Calculated properties

Calculations on HgI₃ (space group C2) with r²SCAN+rVV10 yield a dNN(Hg–I) of 2.82 Å and a shortest I–I bond length of 2.93 Å.
Calculations on FeK₃Se₃ (space group P2₁/c) with r²SCAN+rVV10 yield a dNN(Fe–Se) of 2.37 Å and a dNN(K–Se) of 3.18 Å.